ordered Sr<sub>0.5</sub>Ca<sub>0.5</sub>Ag, thin film exposing the (110) face, approximately 11 Å thick, with Mg on the outermost Ca sites
functional: HSE06 hybrid DFT
work function φ: 2.7 eV

HfZr<sub>2</sub>Rh<sub>2</sub>NiAl<sub>3</sub> in Amm2, orthorhombic, (010)-oriented surface, 12.1 Å slab
functional: WC
work function φ: 3.5 eV

Co<sub>4</sub>PtNi<sub>4</sub> in I4/mmm, tetragonal, (110)-oriented surface, 5.3 Å slab
functional: DFT (PBEsol)
work function φ: 5.0 eV

Mg<sub>2</sub>Pd<sub>3</sub>Sn<sub>2</sub> in R3m, rhombohedral, (11-20)-oriented surface, 6.7 Å slab
functional: r2SCAN meta-GGA
work function φ: 4.3 eV

Sc2ZnAl3 in P63/mmc, (10-10) surface, 13.8 Å film
functional: DFT (PBEsol)
work function φ: 3.7 eV

Ca<sub>3</sub>MnGa<sub>3</sub>Ge<sub>2</sub> in P-62m, hexagonal, (10-10)-oriented surface, 12.0 Å slab
functional: r2SCAN meta-GGA
work function φ: 2.9 eV

TiAl12 in Im-3, (001) surface, 11.4 Å film
functional: MS1
work function φ: 4.1 eV

Ta4Al2CN in P-3m1, (11-20) surface, 6.0 Å film
functional: HSE06 hybrid DFT
work function φ: 3.8 eV

NbIrCo in P6<sub>3</sub>/mmc, hexagonal, (11-20)-oriented surface, 8.4 Å slab
functional: r2SCAN meta-GGA
work function φ: 4.7 eV

MoCo<sub>2</sub> in Cmcm, orthorhombic, (001)-oriented surface, 6.1 Å slab
functional: HSE06 hybrid DFT
remark: doubtful
work function φ: 4.7 eV

Sr<sub>2</sub>Ag<sub>2</sub>Ga in C2/c, monoclinic, (100)-oriented surface, 20.0 Å slab
functional: HISS
work function φ: 2.4 eV

Y<sub>2</sub>Rh<sub>2</sub>Zn in Immm, orthorhombic, (010)-oriented surface, 11.6 Å slab
functional: HSE06 hybrid DFT
work function φ: 3.3 eV

RhAl<sub>3</sub> in P6<sub>3</sub>/mmc, hexagonal, (0001)-oriented surface, 7.7 Å slab
functional: DFT (PBEsol)
work function φ: 3.7 eV

Sc<sub>6</sub>Se<sub>5</sub>S in C2/m, monoclinic, (010)-oriented surface, 17.1 Å slab
functional: r²SCAN-L
work function φ: 3.0 eV

HfZrN in P3m1, (11-20) surface, 4.8 Å film
functional: mBEEF
work function φ: 3.2 eV

ScTa2Ga4, (101) film, about 13 Å thick (on the ordered crystal's own axes), with Zn for the outermost Ga
functional: DFT (PBEsol)
work function φ: 4.5 eV